First-principles data

Calculations on Mn2Sc3AlO8 [P4_332, #212] with HSE06, on the structure from r²SCAN+U, of the electrons alone, at long wavelengths yield a refractive index (RI) of 1.929 and a birefringence δ of 0.000.